First-principles data

## SnSe2 [R-3m]
r²SCAN+D3(BJ) results
lowest optical phonon frequency at Γ (imaginary shown as negative): 111.1 cm⁻¹